Calculated properties

r2SCAN run on Mo (Im-3m), ordered alloy with Te substituting for 1 of 16 Mo atoms, Mo15Te cell in Pm-3m, no net charge, uniaxial-stress tension in [100], other stress components zero finished: strain perpendicular to both the pulling direction and [010] at 1% axial extension = -0.3 %, strain perpendicular to both the pulling direction and [010] at 2.5% axial extension = -0.7 %, strain perpendicular to both the pulling direction and [010] at 5% axial extension = -1.4 %, strain perpendicular to both the pulling direction and [010] at 7.5% axial extension = -2.1 %, strain perpendicular to both the pulling direction and [010] at 10% axial extension = -2.9 %, strain perpendicular to both the pulling direction and [010] at 12.5% axial extension = -3.7 %